Q: What does r2SCAN+U+rVV10 give for CrCl3·6H2O in R-3c?
A: The electron mass (in the ab plane) is 23 m_e and the electron mass (along c) is 14 m_e.

Task: estimate the r2SCAN meta-GGA result for K3Li2CuF9 in P-3m1.
Answer: nearest neighbours (Cu–F) 1.87 Å, nearest neighbours (Li–F) 1.93 Å and nearest neighbours (K–F) 2.76 Å

Task: estimate the r2SCAN meta-GGA result for MnCoAl2 in P4/mmm.
Answer: mean Bader basin volume (Mn) 15.8 Å³, mean Bader basin volume (Co) 19.0 Å³ and mean Bader basin volume (Al) 7.4 Å³

Task: estimate the r2SCAN meta-GGA result for Sc3RuRh2Ga3 in P-62m.
Answer: volume 16.5 Å³ per atom

Task: estimate the r2SCAN+U result for V3O5F in P-1.
Answer: field gradient Vzz (F) -7.95 ×10²¹ V/m² and field gradient's asymmetry (F) 0.57

Task: estimate the HSE06 hybrid DFT result for MnH2S2 in C2/m.
Answer: calculated least direct gap 1.27 eV

Q: What does r2SCAN meta-GGA give for LaYRuCu in F-43m?
A: The volume is 21.6 Å³ per atom.

Task: estimate the r2SCAN meta-GGA result for SrCa6Sn3N2 in Cmmm.
Answer: field gradient Vzz (Sr) -9.40 ×10²¹ V/m², field gradient's asymmetry (Sr) 0.04, quadrupole coupling size (Sr) 69.3 MHz, highest NQR line (Sr) 11.6 MHz, field gradient Vzz (N) -1.36 ×10²¹ V/m² and field gradient's asymmetry (N) 0.91

Task: estimate the r2SCAN+rVV10 result for Th2H2SeS2 in R-3m.
Answer: mean electron mass 0.90 electron masses

Task: estimate the r2SCAN meta-GGA result for Y2MgZn3 in P-3m1.
Answer: field gradient Vzz (Mg) 0.30 ×10²¹ V/m², field gradient's asymmetry (Mg) 0.00, quadrupole coupling size (Mg) 1.47 MHz and highest NQR line (Mg) 0.440 MHz

Task: estimate the r2SCAN+rVV10 result for AuScSnTe3 in Cmcm.
Answer: electrons per atom (filled shells, Sn 5p) 1.9, electrons per atom (filled shells, Te 5s) 1.8, band centre from the Fermi level (filled shells, Te 5s) -11.68 eV, electrons per atom (filled shells, Te 5p) 4.5 and band centre from the Fermi level (filled shells, Te 5p) -3.14 eV

Task: estimate the r2SCAN meta-GGA result for Fe5Rh4Pt in P4/mmm.
Answer: states at Fermi level with spin-orbit coupling 0.78 per eV per atom and cohesive energy with spin-orbit coupling 5.14 eV/atom

Q: What does r2SCAN meta-GGA give for LaCrRuP2 in I-4m2?
A: The states at the Fermi level per eV per atom of its element (La 5d) is 0.43, the states at the Fermi level per eV per atom of its element (La 4f) is 0.077, the states at the Fermi level per eV per atom of its element (Cr 3d) is 0.34, the states at the Fermi level per eV per atom of its element (Ru 4d) is 0.43 and the states at the Fermi level per eV per atom of its element (P 3p) is 0.16.

Task: estimate the r2SCAN meta-GGA result for WMoNiB2 in Imm2.
Answer: reflectance (450 nm) 50 %, reflectance (550 nm) 54 %, reflectance (633 nm) 55 % and reflectance (650 nm) 55 %

Task: estimate the r2SCAN with spin–orbit coupling result for Ti3VIn2 in P-3m1.
Answer: orbital moments (spins along c, V) -0.023 μB and orbital moments (spins along a, V) -0.024 μB

Q: What does r2SCAN meta-GGA give for Ba6Pd3Ag in P21/m?
A: The calculated band gap is 0.00 eV.

Q: What does r2SCAN meta-GGA give for BaAg2Zn2 in I4/mmm?
A: The shear modulus is 14.9 GPa, the Young's modulus is 40.7 GPa, the Poisson ratio is 0.37, the density is 6.94 g/cm³, the hydrostatic bulk modulus is 50.8 GPa and the universal anisotropy index is 2.2.

Q: What does r2SCAN meta-GGA give for La2MgIr4Si3 in P-4m2?
A: The electrons per atom (filled shells, La 5d) is 2.2, the band centre from the Fermi level (filled shells, La 5d) is -3.07 eV, the electrons per atom (filled shells, La 4f) is 0.2, the band centre from the Fermi level (filled shells, La 4f) is -2.24 eV, the electrons per atom (filled shells, Ir 5d) is 8.2 and the band centre from the Fermi level (filled shells, Ir 5d) is -3.13 eV.

Q: What does r2SCAN meta-GGA give for Mg4PtAg3 in P4/mmm?
A: The permittivity at 633 nm (ε1) is -17 and the permittivity at 633 nm (ε2) is 11.

Q: What does r2SCAN meta-GGA give for Fe5Ir in Cmmm?
A: The electrons per atom (filled shells, Fe 3d) is 6.7, the band centre from the Fermi level (filled shells, Fe 3d) is -2.50 eV, the electrons per atom (filled shells, Ir 5d) is 8.1 and the band centre from the Fermi level (filled shells, Ir 5d) is -3.29 eV.

Q: What does r2SCAN meta-GGA give for Ba3Zn4Si4 in Immm?
A: The mean interband ε2 from 800 to 2500 nm is 15.

Q: What does r2SCAN+rVV10 give for TlHg2TcF6 in P21/m?
A: The mean Bader basin volume (Tl) is 30.3 Å³, the mean Bader basin volume (Hg) is 28.4 Å³, the mean Bader basin volume (Tc) is 10.5 Å³ and the mean Bader basin volume (F) is 15.2 Å³.

Task: estimate the r2SCAN+U result for Co2TeO6 in P42/mnm.
Answer: energy of formation -1.18 eV per atom

Q: What does r2SCAN+rVV10 give for Mg2Al2Te5 in P-3m1?
A: The elastic constant (C11) is 73.9 GPa, the elastic constant (C12) is 27.3 GPa, the elastic constant (C13) is 12.5 GPa, the elastic constant (C33) is 46.1 GPa, the elastic constant (C44) is 12.0 GPa and the elastic constant (C14) is 1.4 GPa.

Q: What does r2SCAN meta-GGA give for Cu2Au8Zn in C2/m?
A: The resistivity times mean free path along worst axis is 10.2 ×10⁻¹⁶ Ω m².

Q: What does r2SCAN meta-GGA give for Ba3PdSn2O9 in P-3m1?
A: The elastic constant (C11) is 285 GPa, the elastic constant (C12) is 88.3 GPa, the elastic constant (C13) is 90.6 GPa, the elastic constant (C33) is 282 GPa, the elastic constant (C44) is 103 GPa and the elastic constant (C14) is -4.9 GPa.

Q: What does r2SCAN meta-GGA give for Cs3TlMo2O8 in P-3m1?
A: The energy of formation is -2.13 eV per atom.

Task: estimate the r2SCAN+rVV10 result for KAlSb4 in Pnma.
Answer: volume 32.8 Å³ per atom

Q: What does r2SCAN+rVV10 give for CsMg3ZnAs3 in Pmm2?
A: The mean Bader basin volume (Cs) is 38.5 Å³, the mean Bader basin volume (Mg) is 6.7 Å³, the mean Bader basin volume (Zn) is 17.8 Å³ and the mean Bader basin volume (As) is 42.5 Å³.

Task: estimate the r2SCAN meta-GGA result for the 121Sb Mössbauer spectrum of Pd8PtSb2 in C2/m.
Answer: isomer shift against InSb (Sb) 1.12 mm/s, quadrupole coupling (Sb) -3.71 mm/s, field gradient Vzz (Sb) 8.46 ×10²¹ V/m² and field gradient's asymmetry (Sb) 0.88

Task: estimate the r2SCAN meta-GGA result for Li7(NH)3(NH2) in Pna21.
Answer: mean Bader basin volume (Li) 3.2 Å³, mean Bader basin volume (N) 21.2 Å³ and mean Bader basin volume (H) 4.2 Å³

Task: estimate the r2SCAN meta-GGA result for Pt2InSn in P-6m2.
Answer: volume 20.3 Å³ per atom